tetragonal intermetallic BaZrSn (P4/nmm) / r²SCAN+rVV10 / density: 5.81 g/cm³ / energy above competing phases: 158 meV/atom / cohesive energy: 4.42 eV/atom / states at Fermi level: 0.83 per eV per atom